With r2SCAN, we obtain for Pd2Ag2Al (#139) a mean atomic volume of 15.5 Å^3/atom.

Calculations on ordered In0.5Al0.5P (#122) with GFN1-xTB (tight binding) yield a lowest Γ-point phonon frequency excluding acoustic modes (imaginary reported as negative) of 70.38 cm⁻¹.

Calculations on NbTi5C6 (#164) (+3% uniaxial strain along [0001], other dimensions held) with PBEsol yield an average DOS within approximately ±0.4 eV of the Fermi level of 0.231 states/eV per atom, an E_strain of 14.16 meV atom⁻¹ and a uniaxial stress (tension positive) of 14.73 GPa.

Calculations on ScAs3Se6 (R3m) with rVV10 yield a conduction-band effective mass of 0.19 m_e.

With r2SCAN, we obtain for InGa3Al2P6 (#25) a cell parameter a of 3.909 angstrom, a b lattice parameter of 11.74 angstrom, a length of lattice vector c of 5.534 angstrom, a ρ_calc of 3.685 g cm⁻³ and a nearest-neighbor distance averaged over all atoms of 2.376 angstrom.

With MEAM (force field), we obtain for L12 Ni3Co (Pm-3m) (+0.8% biaxial strain in the (001) plane) a lowest Γ-point phonon frequency excluding acoustic modes (imaginary reported as negative) of 215.2 cm⁻¹.

With HSE06, we obtain for SnB2TiS6 (#148) (+1% biaxial strain in the (0001) plane) a mean atomic volume of 20.4 Å^3/atom.

Calculations on MgAgAs-type ErPtSb with HSE12 yield a maximum site-projected spin moment of 3.023 Bohr magnetons.